Simulation summary

## GaAl5As4Sb2 (No. 156), neutral antisite antimony on the arsenic sublattice (Sb_As) (site 3 of 4), 48 atoms per supercell, pure elements as reference
DFT-r2SCAN results
defect formation enthalpy ΔHf: 0.8 eV

## Ti3TaWC5 (No. 160), neutral missing carbon atom (v_C) (site 4 of 5), 40 atoms per supercell, pure elements as reference
DFT-PBEsol results
defect formation enthalpy ΔHf: 0.0 eV

## GaI2 (C2), neutral I vacancy (site 2 of 2), 48-atom cell, I-rich
DFT-r2SCAN results
defect formation enthalpy ΔHf: 2.1 eV

## Pt2NiCu5 (No. 47), neutral missing copper atom (v_Cu) (site 3 of 4), 32 atoms per supercell, pure elements as reference
MACE-MPA-0 (machine-learned potential) results
defect formation enthalpy ΔHf: 1.2 eV

## Au4Ag4Sn (No. 139), neutral missing gold atom (v_Au), 27 atoms per supercell, pure elements as reference
MS-B86bl results
remark: doubtful: it includes the strain energy of another functional's geometry
defect formation enthalpy ΔHf: 0.7 eV

## Ta2W2Se7Te (Pm), neutral Te-on-Ta antisite (next to 6 Se), 24-atom cell, from the pure elements
DFT-r2SCAN results
remark: doubtful: it includes the strain energy of another functional's geometry
defect formation enthalpy ΔHf: 5.4 eV

## Pt4Pd5In4 (P-1), neutral Pd-on-Pt antisite (site 1 of 2), 26-atom cell, from the pure elements
r2SCAN-L results
remark: doubtful: it includes the strain energy of another functional's geometry
defect formation enthalpy ΔHf: -0.2 eV

## NiCu3Al6 (P3m1), neutral Cu vacancy (site 3 of 3), 30-atom cell, from the pure elements
DFT (LDA) results
remark: doubtful: it includes the strain energy of another functional's geometry
defect formation enthalpy ΔHf: 0.9 eV